Calculated properties

Calculations on Ni(acac)2 adsorbed on Al-terminated NiAl(100) (acac: acetylacetonate) with rev-vdW-DF2 yield a longest Ni-C bond length in the adsorbate of 2.11 angstrom and a Ni–O bond length in the adsorbate of 2.07 angstrom.